{"compound": "fluorinated rutile GeO2(110), with 5.6 terminal F and 5.6 bridging F per nm²", "system": "surface O atom (bonded to 3 Ge; 3.7 Å below the surface's top heavy atom; one of 6 alike)", "method": "r²SCAN ΔSCF on r²SCAN+rVV10 geometries", "remark": "its lab check passed, but had no case like this", "core-level O 1s binding energy (from the vacuum level, calibrated to one measured line) [eV]": 539.16, "core-level O 1s binding-energy shift (relative to the substrate's own line) [eV]": -0.15, "initial-state part of the O 1s shift (relative to the substrate's own line) [eV]": -0.12, "final-state (screening) part of the O 1s shift (relative to the substrate's own line) [eV]": -0.03}
{"compound": "hexagonal BN", "system": "Zn-on-B substitution, growth conditions chosen to minimise the dopant's formation energy, chemical potentials of 0 eV (Zn) and -1.77 eV (B) referenced to the elements", "method": "r²SCAN+rVV10 with HSE06 band edges", "remark": "not converged with the cell's size; not checked against measurements", "formation energy with Fermi level at valence band top (charge -1) [eV]": 7.17, "formation energy with Fermi level at valence band top (charge -2) [eV]": 13.04, "formation energy with Fermi level in mid gap [eV]": 4.42}
{"compound": "amorphous phosphosilicate with a 1:8 phosphorus-to-silicon atom ratio (represented by Si32P4O74)", "system": "reaction P-O + HCl → P-Cl + H-O of one molecule with one P-O bond, transition-state structure at a typical bond of length 1.57 Å, where the P under attack has 4 O neighbors and the departing O has 1 P and 1 Si, at 134° to the bond", "method": "r²SCAN+rVV10", "remark": "the glass is a bond-switching model", "distance from the attacked P to the leaving O [Å]": 2.23, "distance from the attacked P to the molecule's Cl [Å]": 2.27, "distance from the molecule's Cl to the transferred H [Å]": 2.05, "distance from the leaving O to the transferred H [Å]": 0.98}
{"compound": "gaseous CuClBr⁺", "system": "singlet, rearranged, cation of: bromochlorocopper", "method": "ωB97X-D3(BJ)", "Hirshfeld charge on the Cu atom [e]": 0.67, "Hirshfeld charge on the Cl atom [e]": 0.11, "Hirshfeld charge on the Br atom [e]": 0.22}
{"compound": "amorphous In-Ga oxide (In:Ga = 3:1)", "system": "O atom (bonded to 3 In at 2.06 to 2.13 Å), defect-free, quenched sample 2", "method": "LAK on r²SCAN geometries", "remark": "such values missed their lab check; a learned potential made the glass", "quadrupole coupling C_Q of ¹⁷O [MHz]": 2.99}
{"compound": "aqueous-phase [IrCl3(H2O)3]", "system": "geometry: octahedral, multiplicity: 1", "method": "ωB97M-V/SMD//B3LYP-D4 with no outer waters", "HOMO energy [eV]": -8.933, "LUMO energy (may be a diffuse state) [eV]": 0.386, "continuum solvation energy [kJ/mol]": -135.7, "dipole moment [D]": 6.90}
{"compound": "copper dialuminide", "space_group": "I4/mcm", "system": "interstitial argon (Ar_i) diffusion, [001] direction (fastest transport), Ar partial pressure 1 bar, extrapolated from infinite dilution, compounds not considered", "method": "r²SCAN + harmonic transition-state theory", "remark": "not checked against measurements; the small cell strains the interstitial, raising its energy; the small cell strains the saddle, raising its energy; one saddle of the network is mostly a move of host atoms, with an assumed prefactor", "log10 of the permeability in atoms/(m s) (100 °C)": -73.1, "log10 of the permeability in atoms/(m s) (400 °C)": -33.9, "log10 of the permeability in atoms/(m s) (800 °C)": -15.7}
{"compound": "B-substituted GaN in the zinc blende structure, with a B cation site fraction of 6.25%", "system": "stress-free, Ga45B3N48 SQS supercell, one configuration", "method": "HSE06 on r²SCAN+rVV10 geometries", "remark": "not checked against measurements", "energy relative to the wurtzite phase [meV per formula unit]": 17.2}